Simulation summary

Q: What does PET-OMat-S (machine-learned potential) give for the (010) surface of TaNb2W2Si10 in Fmmm (8.0 Å film)?
A: The surface energy γ is 2.01 J/m².

Task: estimate the SG4 result for CaMgS₂ (calcium magnesium sulfide) in Cmcm (remark: without LO-TO splitting).
Answer: ω_max(Γ) 376 cm^-1

Q: What does HSE06 hybrid DFT give for a (101̄0) slab of AuCu₅ intermetallic (~12 Å thick ({11-20} of the parent hexagonal lattice))?
A: The work function Φ is 4.25 eV.

Task: estimate the r2SCAN meta-GGA result for Ru substituting for Fe (next to 8 Fe) in Fe2Si in P-3m1 (1 in 24) (remark: doubtful).
Answer: a 3.923 Å, lattice parameter c 4.854 Å, average distance from the dopant site to its 8 nearest neighbors 2.455 Å and relative change in mean atomic volume 1.661 %

Task: estimate the r2SCAN meta-GGA result for RbK2TeH in P4/mmm.
Answer: theoretical largest gap near EF 3.176 eV and theoretical E_gap (HOMO-LUMO) 3.176 eV

Task: estimate the r2SCAN meta-GGA result for an indium-on-manganese substitution (In_Mn) (8-fold site) in La₃Mn₂Sb₃O₁₄ in R3̄m (1-in-4 replacement) (remark: doubtful: the moment doesn't fit the electron count, so bands are partly filled on this k-mesh).
Answer: net spin magnetisation per cell 15.56 μB and largest local magnetic moment (spin contribution) 4.403 μB

Q: What does r²SCAN+SOC give for the (110) surface plane of Mg₄La₂AuAg intermetallic in Amm2 (slab thickness = 9.9 Å)?
A: The mean density of states in a window of roughly ±0.2 eV centred on EF is 0.706 states/eV per atom.

Q: What does r2SCAN meta-GGA give for the (112̄0) surface plane of MoPd₃ intermetallic in R3̄m (slab thickness = 5.5 Å)?
A: The mean density of states in a window of roughly ±0.2 eV centred on EF is 0.898 states/eV per atom.

Q: What does PET-OMat-S (machine-learned potential) give for Sr₄Pd₈Bi₃Sb (strontium palladium bismuth antimonide) in Fmm2?
A: The polycrystalline transverse sound velocity is 1.391 km s⁻¹ and the θD^el is 158.5 K.

Q: What does r2SCAN meta-GGA give for BaNiSe₂O₈ in R3̄?
A: The a is 4.994 Å and the lattice parameter c is 22.60 Å.

Task: estimate the GGA-PBEsol result for a neutral Zr-on-Pt antisite in Zr3Ti2Pt3 in P63/mcm (32-atom cell).
Answer: mean density of states in a window of roughly ±0.4 eV centred on EF 1.009 states/eV per atom

Q: What does GGA-PBEsol give for a neutral Al vacancy in Zr6RhAl2 in P-62m (27-atom cell, from the pure elements) (remark: doubtful)?
A: The energy of formation is 2.79 eV.

Task: estimate the HSE06 hybrid DFT result for a magnesium-on-germanium substitution (Mg_Ge) in orthorhombic copper germanate (1-in-6 replacement) (remark: not the ground state).
Answer: theoretical E_gap (HOMO-LUMO) 1.084 eV, net spin magnetisation per cell 4 μB and largest local magnetic moment (spin contribution) 0.773 μB

Q: What does GGA-PBEsol give for a zinc-on-silicon substitution (Zn_Si) (site 4 of 4) in 8H-silicon carbide in P6₃mc (12.5% Zn substitution)?
A: The theoretical E_gap (HOMO-LUMO) is 0.000 eV.

Q: What does vdW-DF3-opt1 give for the (001) surface plane of AgInBi intermetallic in Immm (slab thickness = 17.6 Å)?
A: The work function Φ is 4.53 eV.

Task: estimate the DFT-LDA result for the (11-20) surface of ScAuIn in P-6m2 (11.6 Å film).
Answer: mean density of states in a window of roughly ±0.2 eV centred on EF 0.942 states/eV per atom

Q: What does optB88-vdW give for a (001)-oriented gamma-TaNO surface (slab thickness = 6.4 Å)?
A: The electron affinity (EA) is 4.19 eV.

Task: estimate the LDA+U+SOC result for GdOs₂Si₂ (gadolinium osmium silicide) in I4/mmm.
Answer: mean density of states in a window of roughly ±0.4 eV centred on EF 0.567 states/eV per atom, largest local magnetic moment (spin contribution) 6.868 μB and magnitude of the largest atomic orbital magnetic moment 0.005 μB

Task: estimate the PET-MAD-S 1.6 (machine-learned potential) result for a neutral vacant zirconium site (Va_Zr) (site 2 of 2) in Zr₃Ta₅C₈ (zirconium tantalum carbide) in C2/m (relative to the pure elements, supercell of 48 atoms).
Answer: energy of formation 6.39 eV

Q: What does r2SCAN meta-GGA give for CsTl₂NbTe₄ (cesium thallium niobium telluride) in I4̄2m?
A: The cell volume per atom is 40.7 Å³/atom.

Q: What does BEEF-vdW give for Bi substituting for S in Pb7S2Se5 in C2/m (1 in 6) (remark: doubtful: it includes the strain energy of another functional's geometry)?
A: The substitutional energy is 2.53 eV.

Task: estimate the GGA-PBEsol result for the (110) surface plane of Hf₂TaIr intermetallic in P4/mmm (slab thickness = 9.2 Å).
Answer: work function Φ 4.20 eV

Q: What does GGA-PBEsol give for Ga₃AlSb₄ (gallium aluminum antimonide) in Amm2?
A: The cell volume per atom is 28.7 Å³/atom.

Task: estimate the HSE06 hybrid DFT result for an oxygen-on-sulfur substitution (O_S) in stannite CZTS (1-in-16 replacement).
Answer: theoretical largest gap near EF 0.982 eV and theoretical E_gap (HOMO-LUMO) 0.982 eV